| Formula | Case | Functional | Remark | Result |
|---|---|---|---|---|
| a regular Si-Si bond with added Cl near the interface of SiO2 on Si(001) (model 3) | 1.6 Å into the Si from interface 1 | TASK | one site in one model; one charge is only metastable; the passivant doesn't stay bonded at the defect; the defect moves or rebonds away from this site; its depth differs with its charge; the same calculation in HSE06 missed its lab check | transition level above valence band of Si (+1/0) -0.18 eV |
| Ba/W co-substituted Pca2₁ ZrO₂ (Ba on 3.12% of cation sites, W on 3.12% of cation sites) | stress-free, one quasi-random Zr30BaWO64 cell, uniform polarization reversal with the polar and spacer layers swapping roles | DFT-PBEsol | not checked against measurements | switching barrier 31.7 meV per formula unit; energy of the reversed state relative to the start, with the dopants left in place 0.2 meV per formula unit; spontaneous polarization (half the charge switched along c) 52.8 μC/cm² |